Simulation summary

Q: What does hybrid DFT (HSE06) give for AcN (P63mc)?
A: The calculated E_gap is 0.9 eV.

Task: estimate the hybrid DFT (HSE06) result for Cd3Ti2O7 (Cmc21).
Answer: calculated E_gap 3.6 eV

Q: What does DFT (r2SCAN) give for Ni₈Ge₂B₃ (Pmmn)?
A: The calculated E_gap is 0.0 eV.

Q: What does DFT (r2SCAN) give for Zr4Ag2O (Fd-3m)?
A: The calculated E_gap is 0.0 eV.